compound; method; remark; result
R-3 CrI3(0001) on P63/mmc MoTe2(0001); r²SCAN+rVV10; -; "interface separation energy 0.248 J m-2; minimum interfacial distance 3.88 Å; interfacial dipole 0.191 eV"
Ca3Ti2O7(100) on rubidium selenide (110), coincidence cell 2; r²SCAN+rVV10; -; "interface separation energy 0.364 J m-2; minimum interfacial distance 2.93 Å; interfacial dipole 0.226 eV"
neodymium monoselenide (100) on copper(110), coincidence cell 2; r²SCAN+rVV10; -; "interface separation energy 1.70 J m-2; minimum interfacial distance 2.58 Å; contact potential difference Φ(NdSe) − Φ(Cu) -1.98 eV"
rhodium silicide (100) on titanium nitride (100), coincidence cell 2; r²SCAN+rVV10; -; "interface separation energy 1.64 J m-2; minimum interfacial distance 1.92 Å; contact potential difference Φ(RhSi) − Φ(TiN) 1.81 eV"
SrTiN2(001) on Al5C3N(0001); r²SCAN+rVV10; -; "interface separation energy 1.15 J m-2; minimum interfacial distance 2.01 Å; interfacial dipole -1.96 eV"
cubic zinc sulfide (110) on strontium titanate (100), coincidence cell 3; r²SCAN+rVV10; -; "interface separation energy 0.600 J m-2; minimum interfacial distance 2.05 Å; interfacial dipole 1.35 eV"
silver(111) bonded to Ti-terminated lead titanate (100); r²SCAN+rVV10; this method failed a lab check: a work of adhesion's change between two substrates; "work of interfacial separation per unit area 0.810 J m-2; work of adhesion (capped at twice the metal surface energy) 0.809 J m-2; equilibrium contact angle 110 deg"
Fm-3m ScS(100) on Im-3m W(110); r²SCAN+rVV10; -; "interface separation energy 2.34 J m-2; minimum interfacial distance 2.51 Å; contact potential difference Φ(ScS) − Φ(W) -2.28 eV"
Pnnm FeSe2(101) on Pmmm KAuO2(010); r²SCAN+rVV10; -; "interface separation energy 0.290 J m-2; minimum interfacial distance 3.32 Å; interfacial dipole 1.44 eV"
cuprous oxide (110) on silicon(110), coincidence cell 2; r²SCAN+rVV10; -; "interface separation energy 2.11 J m-2; minimum interfacial distance 1.73 Å; interfacial dipole -0.815 eV"
Na4OI2(001) on germanium(100); r²SCAN+rVV10; -; "interface separation energy 0.341 J m-2; minimum interfacial distance 2.97 Å; interfacial dipole -0.821 eV"
Pnma YScO3(100) on P4mm BaTiO3(110), fit 2; r²SCAN+rVV10; -; "interface separation energy 2.65 J m-2; minimum interfacial distance 1.98 Å; interfacial dipole -0.0554 eV"